Calculated properties

Formula; Symmetry; Case; Functional; Remark; Result
anatase TiO2; I4_1/amd, #141; cobalt-on-titanium substitution, charge -1, spin 2, about Cs symmetry, nucleus: O with 2 Ti at 1.92 to 1.93 Å and 1 Co at 1.96 Å, 1.96 Å from the atom with the most spin; PBEsol on HSE06 geometries; -; "¹⁷O hyperfine coupling (Axx + Ayy + Azz)/3 -13.5 MHz; ¹⁷O dipolar hyperfine coupling T (A∥ = a_iso + 2T) -3.37 MHz; nuclear quadrupole coupling constant of ¹⁷O 0.58 MHz; net spin within the atom's Voronoi cell 0.210 electrons"
β-Si3N4; P6_3/m, #176; defect pair of a phosphorus-on-silicon substitution and a germanium-on-silicon substitution, spin magnetic moments of 1 and 0 μB in charge states 0 and -1, respectively, metastable in charge state 0; HSE06; "one charge is never the lowest (negative U); it has rearranged away from the named sites; such values missed their lab check"; "Franck–Condon shift dFC in charge state 0, from the geometry of charge state -1 1.96 eV; Franck–Condon shift dFC in charge state -1, from the geometry of charge state 0 2.98 eV"